First-principles data

r2SCAN run on monoclinic vanadium beryllium phosphide (V2BeP) [P2_1/m] finished: crystallographic density Dx = 5.20 g cm⁻³, E_hull (compound itself excluded from the hull) = 35 meV atom⁻¹, DOS at the Fermi level = 0.59 per eV per atom
r2SCAN run on monoclinic LiSbSe2 [Cm] finished: crystallographic density Dx = 4.87 g cm⁻³, E_hull (compound itself excluded from the hull) = 8 meV atom⁻¹, E_coh per atom = 3.00 eV atom⁻¹
r2SCAN run on trigonal Ta3O4N [P3c1] finished: crystallographic density Dx = 10.86 g cm⁻³, E_hull (compound itself excluded from the hull) = 113 meV atom⁻¹, E_coh per atom = 7.41 eV atom⁻¹
r2SCAN+U run on trigonal lutetium copper cobalt oxide (LuCuCo2O4) [P-3m1] finished: crystallographic density Dx = 6.66 g cm⁻³, E_hull (compound itself excluded from the hull) = 15 meV atom⁻¹
PBEsol run on MgCoC [P4/nmm] finished: crystallographic density Dx = 4.37 g cm⁻³, DOS at the Fermi level = 0.29 per eV per atom
r2SCAN+rVV10 run on orthorhombic cobalt manganese selenide (CoMnSe3) [Pmn2_1] finished: crystallographic density Dx = 6.28 g cm⁻³, E_hull (compound itself excluded from the hull) = 55 meV atom⁻¹, E_coh per atom = 3.85 eV atom⁻¹, DOS at the Fermi level = 0.22 per eV per atom
r2SCAN run on orthorhombic yttrium aluminum nitride (Y3AlN4) [Pmc2_1] finished: crystallographic density Dx = 5.30 g cm⁻³, E_hull (compound itself excluded from the hull) = 52 meV atom⁻¹, E_coh per atom = 6.21 eV atom⁻¹
r2SCAN+U run on rhombohedral strontium nickel oxide (Sr3Ni2O6) [R-3c] finished: crystallographic density Dx = 5.65 g cm⁻³, E_hull (compound itself excluded from the hull) = -8 meV atom⁻¹